First-principles data

Crystal  Case  Functional  Remark  Electronic reaction energy [eV]  Reaction free energy with each gas at 1 bar (200 °C) [eV]  Reaction free energy with each gas at 1 bar (300 °C) [eV]  Reaction free energy with each gas at 1 bar (400 °C) [eV]
reaction Ru(dmpd)2(g) + 3 CH3CH2OH(g) → Ru(s) + 3 CH3CHO(g) + 7 C2H4(g)  dmpd: 2,4-dimethylpentadienyl  optB88-vdW//rev-vdW-DF2  this method missed its lab check, putting depositions too far uphill  4.78  -0.85  -1.88  -2.90
reaction Ir(Me-amd)(CO)2(g) → Ir(s) + CH3NC(CH3)NCH2(g) + 2 CO(g) + 1/2 H2(g)  Me-amd: N,N'-dimethylacetamidinate  r2SCAN+rVV10//rev-vdW-DF2  this method missed its lab check, putting depositions too far uphill  2.72  0.80  0.46  0.12